First-principles data

Within rev-vdW-DF2, tetragonal Sr$_2$Mo$_4$SiGe$_3$C$_2$ [I4mm, no. 107] (remark: doubtful: it includes the strain energy of another functional's geometry) is found to have an E$_{form}$ of -0.23 eV atom⁻¹.
Within DFT (r2SCAN), rhombohedral Al$_3$B$_2$P$_3$As$_2$ [R3m, no. 160] ((0001)-plane biaxial strain: -1.5%) is found to have a minimum optical phonon frequency ω$_{min}$ at the Γ point (imaginary modes negative) of 68.49 1/cm.